At the r2SCAN with the gap of HSE06, with independent particles level, Li2Ba6AgRe3N12 (space group P21/m) shows an extinction coefficient k of the film at 193 nm of 1.16 and a film n at 193 nm of 2.23.
According to r2SCAN, with independent particles, cubic InMg3N (space group No. 221) has an extinction coefficient k of the film at 193 nm of 1.92 and a film n at 193 nm of 0.82.
According to r2SCAN, with independent particles, rhombohedral AsHf2N2 (space group No. 166) has an extinction coefficient k of the film at 193 nm of 2.00 and a film n at 193 nm of 1.71.
According to r2SCAN with the gap of HSE06, with independent particles, Nd4Cd15S21 (space group Cm) has an extinction coefficient k of the film at 193 nm of 1.37 and a film n at 193 nm of 2.43.
According to r2SCAN with the gap of HSE06, with independent particles, BaLaTi2O5N (space group P1) has an extinction coefficient k of the film at 193 nm of 1.27 and a film n at 193 nm of 2.17.
At the r2SCAN with the gap of HSE06, with independent particles level, SrMgZnN2 (space group P3m1) shows an extinction coefficient k of the film at 193 nm of 1.22 and a film n at 193 nm of 2.24.
According to r2SCAN with the gap of HSE06, with independent particles, monoclinic ErH5NiSr (space group No. 11) has an extinction coefficient k of the film at 193 nm of 1.17 and a film n at 193 nm of 2.25.
According to r2SCAN, with independent particles, TaIrAl (space group Cmcm) has an extinction coefficient k of the film at 193 nm of 1.99, a film n at 193 nm of 2.07 and a thickness for OD 3 at 193 nm of 53 nm.
At the r2SCAN with the gap of HSE06, with independent particles level, monoclinic Ca5Ge2N6 (space group No. 12) shows an extinction coefficient k of the film at 193 nm of 1.18 and a film n at 193 nm of 2.35.
According to r2SCAN with the gap of HSE06, with independent particles, InN (space group Pnma) has an extinction coefficient k of the film at 193 nm of 1.20 and a film n at 193 nm of 2.05.
According to r2SCAN with the gap of HSE06, with independent particles, orthorhombic Ba3FGaHN3 (space group No. 62) has an extinction coefficient k of the film at 193 nm of 1.24 and a film n at 193 nm of 1.82.
According to r2SCAN+rVV10 with the gap of HSE06, with independent particles, CsHTe (space group I4/m) has an extinction coefficient k of the film at 193 nm of 0.98 and a film n at 193 nm of 1.74.
At the r2SCAN with the gap of HSE06, with independent particles level, orthorhombic Al4Ga2S9 (space group No. 36) shows an extinction coefficient k of the film at 193 nm of 1.41 and a film n at 193 nm of 3.19.
At the r2SCAN+rVV10, with independent particles level, cubic La4O (space group No. 221) shows an extinction coefficient k of the film at 193 nm of 1.27 and a film n at 193 nm of 0.80.
According to r2SCAN with the gap of HSE06, with independent particles, cubic Ba16Ga8Nb7O48Ta (space group No. 225) has an extinction coefficient k of the film at 193 nm of 1.15 and a film n at 193 nm of 2.22.
According to r2SCAN, with independent particles, orthorhombic B2TaTi (space group No. 26) has an extinction coefficient k of the film at 193 nm of 2.13, a film n at 193 nm of 2.15 and a thickness for OD 3 at 193 nm of 49 nm.